With Hartree-Fock, we obtain for CsRbCaThSe4 (P2/m, #10) (remark: doubtful: it includes the strain energy of another functional's geometry) an energy of mixing from Rb2CaThSe4 and Cs2CaThSe4 in the P2/m structure of -2.459 meV/atom.